DFT results

Calculations on the (010) surface of Ca3Eu2C3P2 (space group Pnma) with r2SCAN (remark: on (010), N next to Ca and Eu, H to P) yield an energy of dissociatively adsorbed NH<sub>3</sub> with adjacent fragments, using the r²SCAN functional of -1.07 eV.
Calculations on CsLi<sub>2</sub>Sb (space group Cmcm) with r²SCAN+rVV10 yield a mass density of 3.33 g cm⁻³, an energy relative to the most stable decomposition products of 40 meV/atom and an energy of cohesion of 2.37 eV/atom.
With r2SCAN, we obtain for LiCa<sub>2</sub>YSeS<sub>3</sub> (space group Pnma) a G-modulus of 34 GPa and an E of 82 GPa.
Calculations on InGa2O4F (space group R-3m) with r²SCAN+rVV10 yield a mass density of 6.09 g cm⁻³, an energy relative to the most stable decomposition products of 56 meV/atom and an energy of cohesion of 4.79 eV/atom.
With the study of adsorption in HSE06 (starting from r²SCAN's structures), we obtain for Mg<sub>2</sub>PtTi<sub>2</sub>O<sub>8</sub>(100) surface (space group C2/m) (slab: large) an adsorption energy E<sub>ads</sub> of OH calculated with the HSE06 hybrid functional of 1.95 eV.
Calculations on Ba12TiO8(O2)6 (space group P4/nmm) with r2SCAN yield a G-modulus of 42 GPa and an E of 107 GPa.
Calculations on KSn<sub>2</sub>I<sub>4</sub>Cl (space group Cmcm) with HSE06 yield a calculated direct gap E<sub>g</sub>^dir of 1.92 eV.
With r2SCAN, we obtain for NiPd<sub>2</sub> (space group P-3m1) a bulk modulus of 179 GPa.
With r2SCAN, we obtain for the (100) surface of Ir<sub>3</sub>O<sub>6</sub>(O<sub>2</sub>) (space group P2<sub>1</sub>/c) (remark: on (100), nearest to O) a DFT-r2SCAN reaction barrier for H<sub>2</sub>O dissociation starting from the free molecule and clean surface of 0.34 eV.
Calculations on the (001) surface of TaSiAs (space group P4/nmm) (slab: large) with RPBE yield a hydrogen adsorption energy calculated with the RPBE functional of 0.06 eV, a CO adsorption energy (RPBE) of -0.37 eV and an energy of adsorption of H minus that of CO using the Hammer–Hansen–Nørskov revised PBE (RPBE) functional of 0.42 eV.
With r2SCAN, we obtain for CaY<sub>4</sub>GaS<sub>4</sub> (space group I4/m) a total magnetic moment per atom of 0.0 μB per atom.
Calculations on the (100) surface of TaNi4Pb (space group F-43m) with the study of a molecule's splitting in DFT (r²SCAN, on a path from the gas that only a learned potential relaxed) (remark: on (100)) yield a DFT-r2SCAN reaction barrier for H<sub>2</sub>S dissociation starting from the free molecule and clean surface of 0.00 eV.